First-principles data

| compound | space group | theory | remark | result |
|---|---|---|---|---|
| hexagonal Mg6SeS5 | P-62m | DFT (PBEsol) | - | me* 0.41 m₀ |
| rhombohedral Cs3InCl6 | R-3 | MS2 | doubtful: it includes the strain energy of another functional's geometry | heat of formation -1.8 eV per atom |